(0 1 0)-oriented Al5InN6 surface [No. 12], 8.9 Å film
functional: PBE
remark: doubtful: it includes the strain energy of another functional's geometry
specific surface energy: 3.1 J/m²

(11-20)-oriented Zr4C3N surface [No. 166], 8.3 Å film
functional: LDA
DOS within ~0.2 eV of E_F: 0.303 states/eV per atom

In2SeS [No. 8], 2D sheet, 2 layers
functional: PBE+D3(BJ)
energy of cleavage: 0.3 J/m²

Ga2AlPSb2 [P3m1]
functional: r2SCAN
length of lattice vector a: 4.193 Å
c: 10.31 Å